Calculated properties

compound  space group  method  result
AgAl4  I4/mmm  r2SCAN  Ag 4d partial density of states at the Fermi level per eV per Ag atom 0.075; Al 3p partial density of states at the Fermi level per eV per Al atom 0.25
ordered Ba0.2Sr0.8Zn  P4/mmm  r2SCAN  Ba 5d partial density of states at the Fermi level per eV per Ba atom 0.84; Sr 4d partial density of states at the Fermi level per eV per Sr atom 0.76; Zn 3d partial density of states at the Fermi level per eV per Zn atom 0.005
Mg3Ru2PtSn3  P-62m  r2SCAN  Ru 4d partial density of states at the Fermi level per eV per Ru atom 0.83; Pt 5d partial density of states at the Fermi level per eV per Pt atom 0.13; Sn 5s partial density of states at the Fermi level per eV per Sn atom 0.047; Sn 5p partial density of states at the Fermi level per eV per Sn atom 0.39
Mg3Pd4Ga2  P-3m1  r2SCAN  Pd 4d partial density of states at the Fermi level per eV per Pd atom 0.25; Ga 4s partial density of states at the Fermi level per eV per Ga atom 0.086; Ga 4p partial density of states at the Fermi level per eV per Ga atom 0.60
Y2AuIn  P4/mmm  r2SCAN  Y 4d partial density of states at the Fermi level per eV per Y atom 0.80; Au 5d partial density of states at the Fermi level per eV per Au atom 0.082; In 5s partial density of states at the Fermi level per eV per In atom 0.036; In 5p partial density of states at the Fermi level per eV per In atom 0.31
NbTe2  P-6m2  r²SCAN+rVV10  Nb 4d partial density of states at the Fermi level per eV per Nb atom 0.84; Te 5s partial density of states at the Fermi level per eV per Te atom 0.010; Te 5p partial density of states at the Fermi level per eV per Te atom 0.18
Y5Fe2B6  R-3m  r2SCAN  Y 4d partial density of states at the Fermi level per eV per Y atom 0.42; Fe 3d partial density of states at the Fermi level per eV per Fe atom 0.89; B 2p partial density of states at the Fermi level per eV per B atom 0.071
Ti3NbSn2N2  P3m1  r2SCAN  Ti 3d partial density of states at the Fermi level per eV per Ti atom 1.04; Nb 4d partial density of states at the Fermi level per eV per Nb atom 0.68; Sn 5s partial density of states at the Fermi level per eV per Sn atom 0.032; Sn 5p partial density of states at the Fermi level per eV per Sn atom 0.22; N 2p partial density of states at the Fermi level per eV per N atom 0.074
SrMnAl3  Pm-3m  r2SCAN  Sr 4d partial density of states at the Fermi level per eV per Sr atom 0.13; Mn 3d partial density of states at the Fermi level per eV per Mn atom 0.072; Al 3p partial density of states at the Fermi level per eV per Al atom 0.071
Fe7Pt6  R-3m  r2SCAN  Fe 3d partial density of states at the Fermi level per eV per Fe atom 0.52; Pt 5d partial density of states at the Fermi level per eV per Pt atom 0.33
Mg5Bi  Cmmm  r2SCAN  Bi 6s partial density of states at the Fermi level per eV per Bi atom 0.022; Bi 6p partial density of states at the Fermi level per eV per Bi atom 0.32
Ta4C3N  Pm-3m  r2SCAN  Ta 5d partial density of states at the Fermi level per eV per Ta atom 0.48; C 2p partial density of states at the Fermi level per eV per C atom 0.15; N 2p partial density of states at the Fermi level per eV per N atom 0.12
La3N2Se  Cmcm  r2SCAN  La 5d partial density of states at the Fermi level per eV per La atom 0.50; La 4f partial density of states at the Fermi level per eV per La atom 0.065; N 2p partial density of states at the Fermi level per eV per N atom 0.063; Se 4p partial density of states at the Fermi level per eV per Se atom 0.037
Zr5Pb3S  P63/mcm  r2SCAN  Zr 4d partial density of states at the Fermi level per eV per Zr atom 0.69; Pb 6s partial density of states at the Fermi level per eV per Pb atom 0.005; Pb 6p partial density of states at the Fermi level per eV per Pb atom 0.063; S 3p partial density of states at the Fermi level per eV per S atom 0.062
CaGaAl  P-6m2  r2SCAN  Ca 3d partial density of states at the Fermi level per eV per Ca atom 0.42; Ga 4s partial density of states at the Fermi level per eV per Ga atom 0.019; Ga 4p partial density of states at the Fermi level per eV per Ga atom 0.36; Al 3p partial density of states at the Fermi level per eV per Al atom 0.34
AuSn2P  R-3m  r2SCAN  Au 5d partial density of states at the Fermi level per eV per Au atom 0.062; Sn 5s partial density of states at the Fermi level per eV per Sn atom 0.089; Sn 5p partial density of states at the Fermi level per eV per Sn atom 0.29; P 3p partial density of states at the Fermi level per eV per P atom 0.21